CuZn(110) on ZrO2(001) (baddeleyite structure) by r2SCAN+rVV10 with HSE06 band edges -> electron Schottky barrier 1.19 eV
nickel antimonide (10-10) (P63/mmc) on top of copper gallium sulfide (110) (I-42d) by r2SCAN+rVV10 with HSE06 band edges (remark: this method failed a lab check: a barrier's change between two metals on one substrate) -> electron Schottky barrier 1.18 eV, hole Schottky barrier 1.00 eV
tin(100)/Sr-terminated orthorhombic perovskite-type strontium zirconate (101) interface by r2SCAN+rVV10 with HSE06 band edges -> electron Schottky barrier 1.53 eV
PtSn2 deposited on gallium nitride (10-10) by r2SCAN with HSE06 band edges (remark: this method failed its lab check) -> electron Schottky barrier 1.11 eV, hole Schottky barrier 2.04 eV